La6TaO12 (R-3), neutral copper interstitial defect, 38-atom cell, from the pure elements; SevenNet-0 (machine-learned potential); formation energy: -0.4 eV
Ca3Cu2Zn2P4 (P-3m1), neutral P vacancy (3-fold site), 33-atom cell, from the pure elements; PET-MAD-S 1.6 (machine-learned potential); formation energy: 4.1 eV
TiMoAlN (P-3m1), neutral Mo vacancy, 32-atom cell, from the pure elements; SevenNet-l3i5 (machine-learned potential); formation energy: 0.8 eV
Ca2LaN2 (R-3m), neutral lanthanum monovacancy, 35-atom cell, from the pure elements; r2SCAN+D3(BJ) (remark: doubtful); formation energy: 5.2 eV
Pb8S4Se3Te (P-1), neutral Se-on-S antisite (site 2 of 2), 32-atom cell, from the pure elements; BEEF-vdW (remark: doubtful: it includes the strain energy of another functional's geometry); formation energy: 0.2 eV
Sc2Zr2BiAs (I4mm), neutral bismuth monovacancy, 30-atom cell, from the pure elements; mBEEF (remark: doubtful: it includes the strain energy of another functional's geometry); formation energy: 3.6 eV
Ti2V11 (R-3m), neutral titanium monovacancy, 52-atom cell, V-rich; DFT-r2SCAN; formation energy: 4.0 eV
Pb2Se5 (P1), neutral lead self-interstitial, 35-atom cell, Pb-rich; BEEF-vdW (remark: doubtful: it includes the strain energy of another functional's geometry); formation energy: 0.0 eV